First-principles data

Within DFT (PBEsol), Mo₂S₂SeTe (space group P2₁/m) is found to have a ΔHf of -0.66 eV/atom.
Ir₂AuCu₂₁ (space group P2/m) was studied in HSE06 hybrid DFT, where its ΔHf equals 0.05 eV/atom.
Nb₃VTe₈ (space group P6̄m2) was studied in HSE06+D3(BJ), where its ΔHf equals -0.53 eV/atom.
Co₂Ir₂NiAg (space group Amm2) was studied in DFT (PBEsol), where its ΔHf equals 0.24 eV/atom.
Lu₂Re₂C₃ (space group C2/m) was studied in SevenNet-l3i5 (machine-learned potential), where its ΔHf equals -0.39 eV/atom.
V2Ta2Mo3 (space group C2/m) was studied in r2SCAN meta-GGA, where its ΔHf equals -0.11 eV/atom.
Within r2SCAN meta-GGA, MgIrZn2O6 (space group R3) is found to have a ΔHf of -1.49 eV/atom.
Within MACE-MPA-0 (machine-learned potential), SrAl₆Zn₄ (space group P6̄m2) is found to have a ΔHf of -0.10 eV/atom.
Ca₂Sc₃Se₆ (space group C2/m) was studied in DFT-LDA (remark: doubtful: it includes the strain energy of another functional's geometry), where its ΔHf equals -1.87 eV/atom.
Within r2SCAN+D3(BJ), V₄SeS₃Te₄ (space group Cm) is found to have a ΔHf of -0.73 eV/atom.
Within r2SCAN meta-GGA, SrGeV2O8 (space group P-3) is found to have a ΔHf of -2.58 eV/atom.
Within DFT (PBEsol), Zr₄HfCrN₆ (space group C2/m) is found to have a ΔHf of -1.42 eV/atom.
Within SevenNet-0 (machine-learned potential), Ni₂Pd₂Cu (space group Cmcm) is found to have a ΔHf of 0.02 eV/atom.
Bi₂Sb₂Te₃S₃ (space group Pm) was studied in r2SCAN+D3(BJ), where its ΔHf equals -0.26 eV/atom.
Lu2AsTe (space group P-3m1) was studied in r2SCAN meta-GGA, where its ΔHf equals -1.51 eV/atom.
Within r2SCAN meta-GGA, CdIn2GeAs4 (space group I-42m) is found to have a ΔHf of -0.27 eV/atom.
SrNiYTaO₆ (space group F4̄3m) was studied in r2SCAN meta-GGA, where its ΔHf equals -2.87 eV/atom.
UCuGa (space group P-62m) was studied in DFT (PBEsol), where its ΔHf equals 0.07 eV/atom.
Ti₂Ag₃ (space group I4/mmm) was studied in DFT (PBEsol), where its ΔHf equals 0.06 eV/atom.
Within MS-PBEl, BaPdSn₂ (space group Pnma) (remark: doubtful: it includes the strain energy of another functional's geometry) is found to have a ΔHf of -0.65 eV/atom.
RuAuCu₄ (space group Pmmm) was studied in DFT (PBEsol), where its ΔHf equals 0.16 eV/atom.
Within MACE-MPA-0 (machine-learned potential), KNaNb₂O₆ (KNN) (space group Pmm2) is found to have a ΔHf of -2.58 eV/atom.
Within DFT (PBEsol), Si₂BGe (space group C2/m) (remark: doubtful: a label or description may not fit the structure that was computed) is found to have a ΔHf of 0.82 eV/atom.
Within r2SCAN meta-GGA, Ti₂Cu₄Ni₂B (space group I4/mmm) is found to have a ΔHf of -0.01 eV/atom.
Y₄SnTe₄ (space group C2/m) was studied in PET-OMAD-S (machine-learned potential), where its ΔHf equals -1.30 eV/atom.
Within PET-MAD-S 1.6 (machine-learned potential), ZnPb₂Sn₃Te₅Se (space group Cm) is found to have a ΔHf of -0.39 eV/atom.
Experiment gives HgTe (F-43m) a formation enthalpy of -33.9 kJ/mol (298 K). Within HSE06 hybrid DFT, wurtzite mercury telluride (space group P6₃mc) (remark: doubtful: it includes the strain energy of another functional's geometry) is found to have a ΔHf of -0.27 eV/atom.
Within r2SCAN meta-GGA, Cd₂Pt₆Si (space group C2/m) is found to have a ΔHf of -0.42 eV/atom.
FePtCuNi₂ (space group Pm) (ordered Pm structure with 47% unlike-atom pairs) was studied in MACE-MPA-0 (machine-learned potential), where its ΔHf equals 0.02 eV/atom.
YCu₇O₁₂ (space group Im3̄) was studied in DFT (PBEsol), where its ΔHf equals -0.94 eV/atom.
Within HSE06+D3(BJ), Ge₃S₂Te₄ (space group P3m1) (remark: doubtful: it includes the strain energy of another functional's geometry) is found to have a ΔHf of 0.02 eV/atom.
Pt₂HgSn₄ (space group R3̄m) was studied in r2SCAN+rVV10 (remark: doubtful: it includes the strain energy of another functional's geometry), where its ΔHf equals -0.38 eV/atom.